First-principles data

## monoclinic Al2GaInO6 in Cm, -1.5% (010) biaxial strain
GGA-PBEsol results
distance from gallium to the furthest atom in its first coordination sphere: 1.856 Å
relative change in the (010) interplanar spacing: 0.949 %